Calculated properties

We ran r2SCAN+rVV10 on RuVO5 (space group P4/n) and found that its net magnetization is 0.00 μB per atom.
We ran r2SCAN+rVV10 on Ru2AgP3 (ruthenium silver phosphide) (space group No. 131) and found that its heat of formation is -0.20 eV/atom.
We ran r²SCAN on TiCoPd2 (space group P4/mmm) and found that its heat of formation is -0.47 eV/atom.
We ran r²SCAN on Ga8Si (gallium silicide) (space group No. 13) and found that its heat of formation is 0.02 eV/atom.
We ran r²SCAN on Sr2LaGaS5 (strontium lanthanum gallium sulfide) (space group No. 33) and found that its density is 4.10 g/cm³, its E_hull (compound itself excluded from the hull) is 54 meV per atom and its cohesive energy of the solid is 4.80 eV/atom.
When Y3NiO6 (yttrium nickel oxide) (space group No. 55) is calculated with r2SCAN+U, the net magnetization is 0.00 μB per atom.
When Cu2ZnO3 (copper zinc oxide) (space group No. 119) is calculated with r2SCAN+U, the theoretical Eg^dir is 1.65 eV.
We ran r²SCAN on MgSi3 (space group Cmcm) and found that its mean atomic volume is 20.8 A^3/atom.
We ran HSE on BaMnRuH6 (barium manganese ruthenium hydride) (space group No. 186) and found that its theoretical Eg^dir is 3.48 eV.
When SrCu3SbO5 (space group No. 12) is calculated with r²SCAN, the mean atomic volume is 14.7 A^3/atom.
When tau-manganese aluminum is calculated with r²SCAN, the density is 4.87 g/cm³, the E_hull (compound itself excluded from the hull) is -67 meV per atom and the total DOS at the Fermi energy is 0.36 per eV per atom. In experiments on MnAl (τ (L1_0), P4/mmm), the density is 5.2 g/cm³.
We ran r2SCAN+U on CoMnF6 (cobalt manganese fluoride) (space group No. 13) and found that its bulk modulus B0 is 30 GPa.
When the Mn-Fe-Pd compound MnFePd2 (space group No. 65) is calculated with r²SCAN, the mean atomic volume is 14.3 A^3/atom.
When Co4Pt5Sb (space group P4/m) is calculated with r²SCAN, the maximum local magnetic moment is 2.16 Bohr magnetons, the saturation magnetization is 0.76 T, the Fermi-level spin polarization magnitude is 47 % and the E(lowest non-FM order) − E(FM) is 15 meV per magnetic atom.
When Cu3GaO6 (copper gallium oxide) (space group No. 62) is calculated with r²SCAN, the mean atomic volume is 10.4 A^3/atom.
When BaCoN (barium cobalt nitride) (space group No. 62) is calculated with r2SCAN+DMFT at 600 K, paramagnetic, the largest unscreened (instantaneous) local moment along one axis within DMFT is 1.66 Bohr magnetons, the largest dynamically screened local magnetic moment along a single axis in the paramagnetic phase (DMFT) is 1.00 Bohr magnetons and the DMFT bandgap Eg in the PM phase is 0.0 eV.